Simulation summary

With r2SCAN+rVV10, we obtain for a surface In atom (bonded to 5 O, and to N of the adsorbate; 1.6 Å below the adsorbate-free surface's top heavy atom) beside the adsorbed product of the step O-H* + SiH(NMe2)3 → O-SiH(NMe2)2* + HNMe2 on (111) facet of In2O3 in the bixbyite structure, hydroxylated to 3.4 bridging OH per nm² (coverage 0.56 per nm²) (remark: the product may have lower forms) a d_min(In–O) of 2.12 angstrom, a longest In–O bond length of 2.27 angstrom and an In–N bond length to the adsorbate of 2.44 angstrom.